r2SCAN meta-GGA predicts that Li2MgSnSe2Te2 [C2] has an average of the 4 shortest interatomic distances from the Mg site of 2.709 Å. r2SCAN meta-GGA predicts that AgMgAlTe3 [Cm] has an average of the 4 shortest interatomic distances from the Mg site of 2.789 Å.